{"compound": "orthorhombic ScRuSi", "method": "r²SCAN", "σ_abs/V for a small spherical nanoparticle in water at λ = 400–700 nm [μm²/μm³]": 13, "σ_abs/V for a small spherical nanoparticle in water at λ = 700–1350 nm [μm²/μm³]": 5.6}
{"compound": "BaAl₂Si₂", "space_group": "Cmcm, No. 63", "method": "r²SCAN", "σ_abs/V for a small spherical nanoparticle in water at λ = 400–700 nm [μm²/μm³]": 8.2, "σ_abs/V for a small spherical nanoparticle in water at λ = 700–1350 nm [μm²/μm³]": 2.0}
{"compound": "NaRh₂GeAs", "space_group": "I4mm, No. 107", "method": "r²SCAN", "σ_abs/V for a small spherical nanoparticle in water at λ = 400–700 nm [μm²/μm³]": 18, "σ_abs/V for a small spherical nanoparticle in water at λ = 700–1350 nm [μm²/μm³]": 6.9}
{"compound": "IrZn₂", "space_group": "Pnma, No. 62", "method": "r²SCAN", "σ_abs/V for a small spherical nanoparticle in water at λ = 400–700 nm [μm²/μm³]": 15, "σ_abs/V for a small spherical nanoparticle in water at λ = 700–1350 nm [μm²/μm³]": 6.8}
{"compound": "Ca₂Ag₃Al", "space_group": "P6₃/mmc, No. 194", "method": "r²SCAN", "σ_abs/V for a small spherical nanoparticle in water at λ = 400–700 nm [μm²/μm³]": 28, "σ_abs/V for a small spherical nanoparticle in water at λ = 700–1350 nm [μm²/μm³]": 4.5}
{"compound": "Ir5InGa4", "space_group": "P4/mmm", "method": "r²SCAN", "σ_abs/V for a small spherical nanoparticle in water at λ = 400–700 nm [μm²/μm³]": 16, "σ_abs/V for a small spherical nanoparticle in water at λ = 700–1350 nm [μm²/μm³]": 6.2}
{"compound": "W2Al", "space_group": "P-3m1", "method": "r²SCAN", "σ_abs/V for a small spherical nanoparticle in water at λ = 400–700 nm [μm²/μm³]": 8.8, "σ_abs/V for a small spherical nanoparticle in water at λ = 700–1350 nm [μm²/μm³]": 7.7}
{"compound": "Mo2Pt", "space_group": "I41/amd", "method": "r²SCAN", "σ_abs/V for a small spherical nanoparticle in water at λ = 400–700 nm [μm²/μm³]": 9.6, "σ_abs/V for a small spherical nanoparticle in water at λ = 700–1350 nm [μm²/μm³]": 2.8}
{"compound": "MnRu₂Ir₅", "space_group": "I4/mmm, No. 139", "method": "r²SCAN", "σ_abs/V for a small spherical nanoparticle in water at λ = 400–700 nm [μm²/μm³]": 7.1, "σ_abs/V for a small spherical nanoparticle in water at λ = 700–1350 nm [μm²/μm³]": 2.1}
{"compound": "Y₅BiTe₄", "space_group": "I4/mmm, No. 139", "method": "r2SCAN+rVV10", "σ_abs/V for a small spherical nanoparticle in water at λ = 400–700 nm [μm²/μm³]": 18, "σ_abs/V for a small spherical nanoparticle in water at λ = 700–1350 nm [μm²/μm³]": 21}
{"compound": "NiPtCuGa", "space_group": "Pmmm, No. 47", "method": "r²SCAN", "σ_abs/V for a small spherical nanoparticle in water at λ = 400–700 nm [μm²/μm³]": 15, "σ_abs/V for a small spherical nanoparticle in water at λ = 700–1350 nm [μm²/μm³]": 3.8}
{"compound": "MgTaNi2", "space_group": "P4/mmm", "method": "r²SCAN", "σ_abs/V for a small spherical nanoparticle in water at λ = 400–700 nm [μm²/μm³]": 19, "σ_abs/V for a small spherical nanoparticle in water at λ = 700–1350 nm [μm²/μm³]": 5.2}